Calculated properties

Formula & Space group & Theory & Remark & Result \\
\hline
Nb$_{3}$W$_{4}$ & #139 & PET-OMat-S (machine-learned potential) & without LO-TO splitting & ω$_{max}$(Γ) 248 cm-1 \\
TlNaS & #129 & DD-RSH-CAM & - & calculated band gap 1.99 eV \\
YAuOS & Cmme & r²SCAN & - & V/N 17.7 A^3/atom \\
ordered KNaS$_{0.5}$Te$_{0.5}$ & #99 & DD-RSH-CAM & - & calculated lowest direct band-gap energy E$_{dir}$ 3.572 eV \\
CaB$_{2}$C$_{2}$ & #140 & GGA-PBEsol & - & formation energy -0.36 eV/atom \\
ordered InP$_{0.25}$As$_{0.75}$ & #6 & GGA-PBEsol & - & formation energy -0.19 eV/atom \\
Al$_{4}$GaInP$_{6}$ & #156 & HSE & - & calculated lowest direct band-gap energy E$_{dir}$ 2.357 eV \\
ordered Ta$_{0.25}$Nb$_{0.75}$NO & #1 & r²SCAN+D3(BJ)-ATM & - & orientationally averaged electronic relative permittivity ε$_{r}$,∞ 9.033; directionally averaged long-wavelength refractive index 3.006 \\